Within r2SCAN+rVV10, (HNO$_3$)(XeF$_2$) in Pnma (remark: without LO-TO splitting) is found to have a highest phonon wavenumber at q = 0 (without LO–TO splitting) of 3312 cm-1.

Within DFT (r2SCAN), BaHf(AsO$_4$)$_2$ in C2/m (remark: has imaginary modes; without LO-TO splitting) is found to have a highest phonon wavenumber at q = 0 (without LO–TO splitting) of 960 cm-1.